Simulation summary

O6S2SeYb6 (P-31m); DFT-r2SCAN (remark: 4f levels left out); polycrystalline shear modulus in the Voigt-Reuss-Hill approximation 77.10 GPa; E_VRH 194.9 GPa; C11 233.1 GPa; C12 99.04 GPa; C13 84.90 GPa
AlCa4Ni4 (C2/m), biaxial ε∥ = +0.75%, (010) plane; DFT-r2SCAN; density of states N(E) averaged over approximately EF ± 0.2 eV 0.495 states/eV per atom; elastic strain energy 0.774 meV/atom; avg. in-plane stress (+ = tension) 0.762 GPa